Simulation summary

| crystal | space group | system | functional | result |
|---|---|---|---|---|
| V6InSn | Amm2 | no spin | r²SCAN | density 7.35 g/cm³; cohesive energy 4.25 eV/atom; states at Fermi level 1.085 per eV per atom |
| CaFeO2 | R-3m | - | PBEsol+DMFT at 600 K, paramagnetic | largest instantaneous local moment along one axis by DMFT 3.89 μB; paramagnet's largest lasting local moment along one axis by DMFT 3.87 μB; gap of the paramagnet by DMFT 3.4 eV |